Simulation summary

| Formula | Space group | Theory | Remark | Energy of mixing from RbHg4As3 and RbCd4As3 in the P4/mmm structure [meV/atom] |
|---|---|---|---|---|
| RbCd2Hg2As3 | P-4m2, tetragonal | PBEsol+D3(BJ) | doubtful: it includes the strain energy of another functional's geometry | 51.85 |
| RbCd3HgAs3 | Pmm2, orthorhombic | PBEsol+D3(BJ) | doubtful: it includes the strain energy of another functional's geometry | 7.468 |